First-principles data

## Sr4Hf2Ti2O11 (space group Pm)
r²SCAN results
mean distance from Ti to its 5 nearest neighbours: 1.968 Å
mean distance from Hf to its 5 nearest neighbours: 2.057 Å